First-principles data

compound  symmetry  functional  remark  result
trigonal SrYAu2Ga2  P-3m1  rSCAN  doubtful: it includes the strain energy of another functional's geometry  formation energy -0.8 eV/atom
tetragonal NaBaSeF  P4/nmm  r2SCAN+D3(BJ)-ATM  -  static dielectric constant 10